Computed values

Task: estimate the r2SCAN + defect scattering theory result for off-center F on Al's site in Al3Zr in I4/mmm, #139 (Al 4d site, D0_23 structure) (remark: not checked against measurements).
Answer: direction-averaged residual resistivity per atomic percent in the dilute limit 44.5 μΩ cm per at.%, dρ_0,a/dc (c → 0) 32.4 μΩ cm per at.% and specific residual resistivity along the c axis (dilute limit) 68.8 μΩ cm per at.%